Calculated properties

| Compound | Case | Functional | Remark | ²⁷Al CQ [MHz] | Quadrupole asymmetry parameter |
|---|---|---|---|---|---|
| AlN (aluminum nitride) | Ti dopant on an Al site paired with a Li dopant on an Al site, charge +1, spin 1, about C1 symmetry, nucleus: Al with 4 N at 1.86 to 1.89 Å, 1.89 Å from the atom with the most spin | DFT-HSE06 | the ground state is unsure; the sign means little, as η is near 1 | -3.94 | 0.96 |